formula, symmetry, system, functional, remark, B 1s core-level binding energy shift relative to substitutional B on the In site in charge state 0 [eV]
zinc-blende InP, "F-43m, cubic", "H in an interstitial position complexed with B substituting for In, charge -1, atom: B with 1 H at 1.21 Å and 3 P at 2.05 Å, part of the defect", HSE06 ΔSCF on r²SCAN geometries, "such values missed their lab check, which had only other elements; one k-point can split like atoms by about 0.3 eV", -1.26